First-principles data

diffusion of the interstitial Al along the (11-22) twin boundary in WC-type TaN by r²SCAN (remark: not checked against measurements; some host atoms leave their sites in the lowest form) => energy of the defect at the boundary minus that of the same defect in bulk TaN -9.44 eV